Simulation summary

| compound | case | theory | remark | stable charge across the gap of In0.5Ga0.5As [e] |
|---|---|---|---|---|
| interstitial H near the interface of Al2O3 on As-terminated In0.5Ga0.5As(001) | 0.3 Å into the amorphous Al2O3 from interface 2, the lower As-terminated (001) face of In0.5Ga0.5As against Al2O3, bonded to 1 O at charge +1, bonded to 2 Al at charge -1 | HSE06 | one site in one model; shallow levels aren't counted; includes a wider rearrangement of the stack | 1 |